Simulation summary

Ca4OCl6 [#186] was studied in an optimally tuned hybrid, where its computed band gap equals 7.98 eV.
Ru2P [Fm-3m] was studied in r2SCAN, where its computed band gap equals 0.00 eV.
Within r²SCAN+U, Rb4CrO(CO3)2(HCO3) [#6] is found to have a computed band gap of 2.13 eV.
Within PBE, Cs2PdBi2 [#63] is found to have a computed band gap of 0.52 eV.
Ni6AuZnN2 [#225] was studied in r2SCAN, where its computed band gap equals 0.00 eV.
Within HSE06, PdPt2I6 [#2] is found to have a computed band gap of 1.36 eV.
KCdSb [Pnma] was studied in PBE, where its computed band gap equals 0.00 eV.
VIr2Be [#225] was studied in r2SCAN, where its computed band gap equals 0.00 eV.
CsNa2CuO2 [#139] was studied in HSE06, where its computed band gap equals 3.55 eV.
BaLaCuS3 [#63] was studied in HSE06, where its computed band gap equals 2.25 eV.
elpasolite Cs2KAlF6 was studied in HSE06, where its computed band gap equals 8.99 eV.
Within r2SCAN, CsGeSi4B [#40] is found to have a computed band gap of 0.00 eV.